Simulation summary

| formula | symmetry | case | theory | remark | result |
|---|---|---|---|---|---|
| RhNi₂Cu₂Al₅ | P4mm, no. 99 | biaxially strained by +0.5% in the (001) plane | DFT-r2SCAN | - | density of states within about 0.2 eV of the Fermi level 0.340 states/eV per atom; mean in-plane stress, positive in tension 0.839 GPa |
| YPd₂Al | P6₃/mmc, no. 194 | biaxially strained by +1% in the (0001) plane | BLYP | - | density of states within about 0.2 eV of the Fermi level 0.579 states/eV per atom; energy relative to the unstrained cell 1.719 meV/atom; mean in-plane stress, positive in tension 1.453 GPa |
| LiRhNiGa | F-43m, no. 216 | - | TM | - | density of states within about 0.2 eV of the Fermi level 0.352 states/eV per atom; mean Fermi velocity 5.824 10⁵ m/s |
| VNiCoGa | F-43m, no. 216 | - | N12 | - | density of states within about 0.2 eV of the Fermi level 1.210 states/eV per atom; mean Fermi velocity 1.577 10⁵ m/s; spin polarisation near the Fermi level -23.19 %; largest spin moment on one atom 0.404 μB |
| LaAgPb | P6₃mc, no. 186 | - | AM05 | - | density of states within about 0.2 eV of the Fermi level 0.186 states/eV per atom |
| V₅Ir | Cmmm, no. 65 | at 8 GPa | DFT (LDA) | - | density of states within about 0.2 eV of the Fermi level 0.767 states/eV per atom |
| Cu₅GaAl₄ | P4/mmm, no. 123 | - | DFT-PBEsol | doubtful | density of states within about 0.2 eV of the Fermi level 0.228 states/eV per atom |
| Ca6In2O | Fm-3m | +2% biaxial strain in the (110) plane | r2SCAN+D3(BJ)-ATM | - | density of states within about 0.2 eV of the Fermi level 0.988 states/eV per atom; energy relative to the unstrained cell 5.342 meV/atom; mean in-plane stress, positive in tension 1.585 GPa |
| LaFe | Cmcm | - | rSCAN | - | density of states within about 0.2 eV of the Fermi level 0.982 states/eV per atom; mean Fermi velocity 3.346 10⁵ m/s; spin polarisation near the Fermi level -24.04 %; largest spin moment on one atom 2.468 μB |
| ZrPdGe | P-6m2 | - | DFT-r2SCAN | - | density of states within about 0.2 eV of the Fermi level 0.404 states/eV per atom; mean Fermi velocity 4.919 10⁵ m/s; shear modulus (Hill average) 66.21 GPa; Young's modulus (Hill average) 173.5 GPa; energy relative to the Pnma structure 114.5 meV/atom; Poisson's ratio (Hill average) 0.310 |
| La₂InO₂ | I4/mmm, no. 139 | - | DFT-HSE06 | - | density of states within about 0.2 eV of the Fermi level 0.529 states/eV per atom |
| rock-salt VN | Fm-3m | at 4 GPa | rSCAN | - | density of states within about 0.2 eV of the Fermi level 0.791 states/eV per atom; mean Fermi velocity 4.544 10⁵ m/s |